First-principles data

InAlNSb [#25] by GGA-PBE (remark: without LO-TO splitting) → top optical phonon 698 cm⁻¹
MgZn<sub>5</sub>O<sub>6</sub> [#146] by MACE-MPA-0+D3(BJ) (machine-learned potential) (remark: without LO-TO splitting) → top optical phonon 525 cm⁻¹